Simulation summary

amorphous InGaZnO4 (cooled at 3 K/ps), mean spectrum of 8 random O atoms, defect-free, quenched sample 4, 1 eV broadening, energy scale calibrated to ZnO's measured peak | LAK with a full core hole on r²SCAN geometries (remark: not checked against measurements; a learned potential made the glass) | peak photoabsorption cross section in the single-peaked O K-edge spectrum: 0.97 Mb